DFT results

At the r²SCAN level, NiSi (Pnma, #62) (MnP-type, b < a < c, (001)[010] shear, all other stress components relaxed) shows a strain normal to the plane (at 1.4% shear strain) of 0.0 %, a strain normal to the plane (at 3.5% shear strain) of 0.3 %, a strain normal to the plane (at 7% shear strain) of 1.3 %, a strain normal to the plane (at 8.8% shear strain) of 2.0 %, a strain normal to the plane (at 9.9% shear strain) of 2.6 % and a strain normal to the plane (at 10.5% shear strain) of 3.1 %.
According to r2SCAN molecular dynamics, one impact of a neutral 50 eV Ar atom on (100)-oriented Si slab with a 2×1 reconstruction and every dimer atom singly terminated by Cl (incident at 55° from the normal, on a line that passes 1.76 Å from Cl 1.9 Å above the top and 0.50 Å from Cl 1.9 Å above the top, slab at 0 K, depths below the host's highest atom, negative above it) (remark: one trajectory, not a mean) has a distance from the projectile to its nearest atom (at 26.6 fs) of 2.38 Å, a distance from the projectile to its nearest atom (at 31.1 fs) of 1.86 Å, a distance from the projectile to its nearest atom (at 37.6 fs) of 1.43 Å, a distance from the projectile to its nearest atom (at 66.6 fs) of 3.77 Å, a distance from the projectile to its nearest atom (at 99.3 fs) of 3.71 Å and a distance from the projectile to its nearest atom (at 121.6 fs) of 4.11 Å.
At the r2SCAN + spin-orbit coupling + Boltzmann transport with a constant mean free path level, Pd5ZnSe (P4/mmm, #123) (r2SCAN-optimized geometry) (remark: not checked against measurements) shows a transverse orbital magnetoresistance Δρ/ρ (averaged over three axes, with field times mean free path at 100 T nm) of 1.9 %, a transverse orbital magnetoresistance Δρ/ρ (averaged over three axes, with field times mean free path at 1000 T nm) of 56 %, a longitudinal orbital magnetoresistance Δρ/ρ (averaged over three axes, with field times mean free path at 100 T nm) of 0.69 % and a longitudinal orbital magnetoresistance Δρ/ρ (averaged over three axes, with field times mean free path at 1000 T nm) of 16 %.
At the LDA level, rutile-phase TiO2 containing 1 Mg in place of Ti and 1 vacant O site per 8 formula units (lowest-energy configuration found, (110) film coherently strained to SnO2, space group P1) (remark: not checked against measurements; for one orientation of the dopants) shows a theoretical band gap of 2.35 eV.
At the RPBE on rescaled rev-vdW-DF2 geometries level, subsurface interstitial S under the Al(111) surface (2.0 S atoms/nm², most stable site up to 2.15 Å deep) (remark: the same calculation in rev-vdW-DF2 missed its lab check on pure metals; a host atom moved far off its site) shows an absorption energy (S taken from gaseous H2S minus H2, negative if exothermic) of 0.91 eV and an energy relative to S on the surface of 2.36 eV.
According to rev-vdW-DF2, the band of the symmetric Si-H stretch of SiH2 bonded to Ge and Si (one mode per cell) at the reacting site after the step Si2H6(g) → Si2H5* + H* (at neighbouring atoms of two dimers in one row (bare Ge and bare Ge)) on clean Ge(001)-2×1 (2.6 nm² cell) (remark: the product may have lower forms) has a mean length of the stretching bonds of 1.500 Å.
According to r2SCAN ΔSCF on r2SCAN+rVV10 geometries, a Cl atom (bonded to Mo) of intact adsorbed MoCl5 on Mo(110) (clean surface) (surface coverage 0.89 nm⁻²) (remark: not checked against measurements; may be in another magnetic state; at best metastable, as a reacted form is lower; a charge-transfer final state, so the main line may lie higher) has a core-level Cl 2p3/2 binding-energy shift (relative to Cl bonded to H in gaseous HCl, after adding the adsorbate-free surface's work function) of -5.80 eV and a final-state (screening) part of the Cl 2p3/2 shift (relative to Cl bonded to H in gaseous HCl, after adding the adsorbate-free surface's work function) of -3.86 eV.
According to optB88-vdW//r2SCAN+rVV10, the reaction Mo(CO)6 → MoC6O6(NH2)* (in which the surface's Si-N bond parts, with what it took from the surface in brackets) at a full inhibitor layer of methanesulfonic acid (bound by MeSO3H + NH2* → CH3SO3* + NH3; 3.4 per nm²), less one molecule per cell, on a-Si3N4 slab terminated by NH2 (4.3 nm⁻²) and NH (4.3 nm⁻²) (lateral cell area: 1.16 nm²) (remark: not checked against measurements; its edge-sharing tetrahedra may be unusually reactive; one patch of a glass that a learned potential made; the slab has a lower form) has a transition-state energy (relative to the separated reactants) of 1.32 eV, an activation barrier (from the adsorbed state) of 2.18 eV, a shift of the transition-state energy by the inhibitor (inhibited less uninhibited surface, each at its best site) of 0.41 eV and a reaction energy (from the separated reactants to the adsorbed products) of 0.26 eV.
At the r²SCAN level, an In atom (bonded to 6 O; 3.89 Å from the defect) at an O vacancy holding two H (charge 0; as two H on metals; the missing O was bonded to 1 In, 1 Ga and 2 Zn; nearest metals Ga at 1.9 Å, Zn at 2.1 Å, Zn at 2.1 Å, In at 2.4 Å and Zn at 3.3 Å) in amorphous 2:1:3 indium-gallium-zinc oxide (remark: not checked against measurements; a learned potential made the glass; with the core hole its sign may differ) shows an initial-state In 1s binding-energy shift (relative to its element's mean in the defect-free film) of -0.10 eV and an initial-state In 1s binding-energy shift (relative to the same atom without the defect) of -0.12 eV.
At the HSE06 ΔSCF on r2SCAN+rVV10 geometries level, an N atom (bonded to 3 C, and to Al of the surface) of intact adsorbed NMe3 on bare α-Al2O3(0001) (coverage 0.73 per nm²) (remark: not checked against measurements) shows a core-level N 1s binding-energy shift (relative to N bonded to 3 C in gaseous NMe3) of 1.30 eV.
At the PBE0-D3(BJ)//ωB97X-D3(BJ) level, the gas-phase ligand exchange Pt(CH3)3Cp + SiH2Cl2 → Pt(CH3)2CpCl + SiH2ClCH3 (remark: not checked against measurements; part of the path wasn't followed, so the barrier may be higher) shows an activation enthalpy at 298 K (from separated reactants, singlet path) of 162.9 kJ/mol.
At the r2SCAN+rVV10 with HSE06 band edges level, P_S in CdI2-type HfS2 (remark: this method missed its lab check) shows a transition level above valence band (0/-1) of 0.58 eV and a transition level below conduction band (0/-1) of 1.27 eV.